{"compound": "PtIrMo6", "space_group": "Pm-3, no. 200", "system": "Ni_Pt center, sublattice concentration 1/4", "method": "AM05", "remark": "doubtful: it includes the strain energy of another functional's geometry", "substitution energy E_sub [eV]": 0.50}
{"compound": "rhombohedral In2O3(0001)", "system": "7.4 Å thick", "method": "r²SCAN+rVV10", "conduction band minimum below the vacuum level [eV]": 4.70, "expt.": "In2O3 (Ia-3): electron affinity = 4.45 eV"}
{"compound": "Sn2Pb3CdS6", "space_group": "Pm, no. 6", "method": "PET-MAD-S 1.6 (machine-learned potential)", "E_form [eV/atom]": -0.60}
{"compound": "GaTlZnO4", "space_group": "R3m, no. 160", "system": "N_O center (next to 1 Ga), sublattice concentration 1/16", "method": "SevenNet-l3i5 (machine-learned potential)", "substitution energy E_sub [eV]": 3.71}